Formula, Symmetry, Theory, Result
SrSnSiO5, C2/c, "HSE06, of the electrons alone, at long wavelengths", optical birefringence 0.044; refractive index (RI) 1.763
Mg4Cd4Se3S5 (001), P-4m2, r²SCAN, γ_surf 0.5 J m⁻²